Simulation summary

Compound	Symmetry	System	Theory	Remark	ΔE_f [eV]
dhcp Al	-	neutral vacancy (site 1 of 2), 36-atom cell, from the pure elements	DFT-r2SCAN	doubtful	0.82
AuCuAl4	Cccm, orthorhombic	neutral gold vacancy defect, 36-atom cell, from the pure elements	DFT-PBEsol	-	1.57
BiSb7	R3m, rhombohedral	neutral antimony vacancy defect (site 1 of 3), 32-atom cell, Sb-rich	DFT-PBE	doubtful	1.55
Mg3Sb2	P-3m1, trigonal	neutral magnesium vacancy defect (6-fold site), 45-atom cell, Sb-rich	MACE-MPA-0 (machine-learned potential)	-	0.59